According to ωB97M-V//r²SCAN+rVV10 with a CCSD(T) cluster correction, the reaction O-SbCl2* + H2O → O-SbCl(OH)* + HCl (co-reactant's ligand exchange; following O-H* + SbCl3 → O-SbCl2* + HCl; the grafted Sb is bonded to one O of the surface) on α-cristobalite SiO2(101) with 4.9 single silanols per nm² (1.63 nm² cell) (remark: not checked against measurements) has an adsorption energy before reaction (negative if bound) of -0.70 eV, a reaction energy (from the separated reactants to the separated products) of 0.43 eV, a reaction energy (from the separated reactants to the adsorbed products, before desorption) of 0.13 eV and a desorption energy of the gaseous product of 0.30 eV.
At the DFT (PBEsol) level, polar orthorhombic ZrO₂ doped with 6.25% La (cation-site basis) with both compensating (1.56%) and uncompensated (3.12%) vacancies on the O sites (stress-free, one Zr₃₀La₂O₆₁ SQS, homogeneous ferroelectric reversal, oxygen shifting across the cation planes via the Pbcm phase) (remark: not checked against measurements; an electronic state is unsure) shows an energy of the reversed state relative to the start, with the dopants left in place of 4.9 meV per formula unit.
According to RPBE//rev-vdW-DF2, the reaction Rh(cyclo[CCH2CH2CHCHCH2CH2CH])(acac)* → Rh(acac)* + cyclo[CCH2CH2CHCHCH2CH2CH]* on Rh(100) (acac: acetylacetonate) (remark: this method puts whole depositions too far uphill) has a reaction energy (each species adsorbed separately) of 0.43 eV.
At the DFT (PBEsol) level, fcc Cu Σ5 (001) twist grain boundary containing Sc (area per solute atom of 0.64 nm²) (remark: only its sign in r2SCAN was checked against measurements; may depend strongly on the coverage) shows a Rice-Wang change in the work of separation per solute atom (negative if embrittling) (solute at its most stable site on either fracture surface) of -0.02 eV.
At the DFT (r2SCAN) level, the Cd_Si defect in hexagonal palladium silicide (Pd₂Si) in P-62m, hexagonal (most favorable crystallographically distinct site) (remark: not checked against measurements) shows a solution energy (against bulk Cd and bulk Si) of 0.97 eV.
According to r²SCAN ΔSCF on r²SCAN+rVV10 geometries, a C atom (in C5H5; bonded to H and 2 C, and to Ta of the surface) of the adsorbed product of the step RuCp2 → Ru(C5H5)* + C5H5* on bare Ta(110) surface (coverage 0.81 × 10¹⁴ cm⁻²) (remark: not checked against measurements; the product may have lower forms) has a core-level C 1s binding-energy shift (relative to C bonded to H, 2 C and Ru in gaseous RuCp2, after adding the adsorbate-free surface's work function) of -1.33 eV, an initial-state part of the C 1s shift (relative to C bonded to H, 2 C and Ru in gaseous RuCp2, after adding the adsorbate-free surface's work function) of 1.43 eV and a final-state (screening) part of the C 1s shift (relative to C bonded to H, 2 C and Ru in gaseous RuCp2, after adding the adsorbate-free surface's work function) of -2.76 eV.
According to r²SCAN+rVV10//rev-vdW-DF2, the reaction 3 Mo((CH3)3CN)2(N(CH3)2)2(g) + SiHCl3(g) → Mo3Si(s) + 6 CH3C(CH2)CH3(g) + 6 CH3NCH2(g) + 5 H2(g) + 3 N2(g) + 3 HCl(g) (remark: this method missed its lab check, putting depositions too far uphill) has an electronic reaction energy of 14.11 eV, a reaction free energy with each gas at 1 bar (200 °C) of -1.53 eV, a reaction free energy with each gas at 1 bar (300 °C) of -4.32 eV and a reaction free energy with each gas at 1 bar (400 °C) of -7.11 eV.
According to LC-ωPBE-D3(BJ)/SMD//B3LYP-D4 with no outer waters, the aqueous conversion of [Hf(C3H6NO3)(OH)3(H2O)] (distorted octahedral, singlet, ligand bound by 1 alcohol O and 1 carboxyl O, protonated at amine N) to [Hf(C3H6NO3)(OH)3(H2O)] (octahedral, singlet, ligand bound by 1 amine N and 1 carboxyl O, protonated at alcohol O) (ligand, in any protonation state: L-serinate) (remark: not checked against measurements) has a standard Gibbs energy change at 25 °C of -18.0 kJ/mol.